## amorphous InGaZnO4 of low density (4.75 g/cm³), O atom (bonded to 1 In and 2 Zn; 3.03 Å from the defect) at an O vacancy holding one H (charge +1; as H on metal; the missing O was bonded to 2 In and 1 Zn; nearest metals In at 2.1 Å, Zn at 2.5 Å, In at 2.6 Å, Zn at 2.9 Å and Zn at 3.7 Å)
DFT (r2SCAN) results
remark: such values missed their lab check; a learned potential made the glass
¹⁷O C_Q: 5.23 MHz
η (EFG): 0.63